DFT results

optB86b-vdW predicts that a 5-layer stack of WS₂ in AbA BcB CaC AbA CaC stacking (stacking listed bottom to top, anions in uppercase) (remark: not checked against measurements; this method probably binds layers somewhat too strongly) has an interlayer binding energy (per interface) of 25.10 meV/Å².